Computed values

Q: What does r2SCAN give for LaAg2Al4 in Cmmm?
A: The Re εr at 633 nm wavelength is -10 and the imaginary part of the dielectric function at 633 nm is 21.

Q: What does r2SCAN give for Cr5Rh6Sn in Immm?
A: The principal component of the electric field gradient at the tin site is 2.57 ×10²¹ V/m² and the asymmetry parameter of the electric field gradient at Sn is 0.60.

Task: estimate the r²SCAN+U result for Rb3UI2Br6 in C2/m.
Answer: local magnetic moment on U 1.34 Bohr magnetons and local magnetic moment on I -0.04 Bohr magnetons

Q: What does HSE06 give for CuMnWO6 in P42nm?
A: The largest absolute integrated magnetization in any Mn atomic sphere is 2.65 Bohr magnetons and the largest absolute integrated magnetization in any Cu atomic sphere is 0.79 Bohr magnetons.

Q: What does r2SCAN give for Na2MnNpSe4 in P2/m?
A: The energy separation to the next valence band of the same spin is 0.23 eV.

Task: estimate the r2SCAN result for Ba(AsF3)(AsF6)2 in P212121.
Answer: electron effective mass along [010] 2.2 mₑ, electron effective mass me* along the c direction 3.3 mₑ and me* along a 8.7 mₑ

Q: What does r2SCAN give for La3Cu3Ga in Cmcm?
A: The mean atoms-in-molecules (AIM) basin volume for La is 24.9 Å³, the mean atoms-in-molecules (AIM) basin volume for Cu is 20.1 Å³ and the mean atoms-in-molecules (AIM) basin volume for Ga is 23.9 Å³.

Q: What does r²SCAN + SOC give for Cs2RbGe2Br7 in C2/m?
A: The spin-orbit-induced spin splitting in the valence band is 0.00 meV, the k-linear spin-splitting coefficient of the valence band is 0.00 eV Å, the spin-splitting energy ΔE (CB) is 0.00 meV and the CB spin-splitting coefficient α is 0.00 eV Å.

Task: estimate the r²SCAN+rVV10 result for Rb2MgPo2 in Ibam.
Answer: valence-band separation Ev1 − Ev2 0.13 eV

Task: estimate the r2SCAN result for Ti6WIn in R-3m.
Answer: per-atom electron population of the occupied In(5p) states 3.0 and In 5p-band center vs. EF (occupied states) -2.25 eV

Task: estimate the r2SCAN result for Cu3AuSn in P213.
Answer: average partial charge on copper by Bader partitioning 0.04 e, average partial charge on gold by Bader partitioning -0.64 e and average partial charge on tin by Bader partitioning 0.53 e

Task: estimate the r²SCAN+rVV10 result for C10H9N3O2S in P-1.
Answer: electron density-of-states effective mass 6.7 mₑ, effective density of states in the conduction band at 300 K 4.3e+20 cm⁻³, energy distance from the lowest conduction band to the next 0.34 eV, hole effective mass mp* 5.3 mₑ, hole DOS effective mass 5.1 mₑ and 300 K effective density of valence-band states NV 2.9e+20 cm⁻³

Task: estimate the r2SCAN result for Ca2Rh5Ga2Sb in P4/mbm.
Answer: magnitude of CQ(Ga) 18.0 MHz, highest ν_NQR(Ga) 9.01 MHz, principal component of the electric field gradient at the antimony site 10.2 ×10²¹ V/m², asymmetry parameter of the electric field gradient at Sb 0.00, magnitude of CQ(Sb) 133 MHz and highest ν_NQR(Sb) 40.0 MHz

Q: What does r2SCAN give for ZrFeAl in Imma?
A: The L* value is 78, the a* is 0.00, the b* is 4 and the chroma C* is 4.

Task: estimate the r2SCAN result for LaPtZn2Si in Imm2.
Answer: cell volume per atom 18.8 Å3/atom

Q: What does r2SCAN give for TiNbAlC in P-3m1?
A: The per-atom electron population of the occupied Ti(3d) states is 2.8, the Ti 3d-band center vs. EF (occupied states) is -2.19 eV, the per-atom electron population of the occupied Nb(4d) states is 4.1, the Nb 4d-band center vs. EF (occupied states) is -3.13 eV, the per-atom electron population of the occupied Al(3p) states is 2.2 and the Al 3p-band center vs. EF (occupied states) is -2.73 eV.

Task: estimate the r2SCAN result for Mg3HfZr3 in P63/m.
Answer: density of states at the Fermi level 0.75 per eV per atom

Q: What does r2SCAN give for Sc4PdPtCu2 in R-3m?
A: The compression modulus is 116 GPa.

Q: What does r2SCAN give for LaMg2Sn2 in P4/mmm?
A: The reflectance at 450 nm is 49 %, the reflectance at 550 nm is 56 %, the reflectance at 633 nm is 55 % and the reflectance at 650 nm is 56 %.

Q: What does r²SCAN+rVV10 give for the 151Eu Mössbauer spectrum of EuMg2Sb2 in P-3m1?
A: The isomeric shift of Eu referred to EuF3 is -12.0 mm/s, the nuclear quadrupole coupling constant of europium is -0.26 mm/s, the principal component of the electric field gradient at the europium site is -0.21 ×10²¹ V/m² and the asymmetry parameter of the electric field gradient at Eu is 0.00.

Q: What does r2SCAN give for La2MnPt9 in P4/mmm?
A: The DOS at EF with SOC is 0.73 per eV per atom and the cohesive energy with SOC is 5.44 eV/atom.

Q: What does r2SCAN give for Ti3Co4Ga in R-3m?
A: The Ti 3d partial density of states at the Fermi level per eV per Ti atom is 0.38, the Co 3d partial density of states at the Fermi level per eV per Co atom is 0.14, the Ga 4s partial density of states at the Fermi level per eV per Ga atom is 0.013 and the Ga 4p partial density of states at the Fermi level per eV per Ga atom is 0.19.

Q: What does r²SCAN+U give for MgV(CO3)2 in R-3?
A: The E_hull is 15 meV atom⁻¹ and the crystallographic density Dx is 3.40 g/cc.

Task: estimate the r2SCAN result for CaGa2As2 in R-3m.
Answer: principal component of the electric field gradient at the calcium site 0.40 ×10²¹ V/m², asymmetry parameter of the electric field gradient at Ca 0.00, magnitude of CQ(Ca) 0.394 MHz, highest ν_NQR(Ca) 0.084 MHz, principal component of the electric field gradient at the gallium site -6.58 ×10²¹ V/m² and asymmetry parameter of the electric field gradient at Ga 0.00